DFT results

PET-OMat-S (machine-learned potential) predicts that TiV2NbO8 in Cmm2 (-2% uniaxial strain along [001]) has an elastic strain energy of 3.448 meV/atom and a uniaxial stress (tension positive) of -5.112 GPa.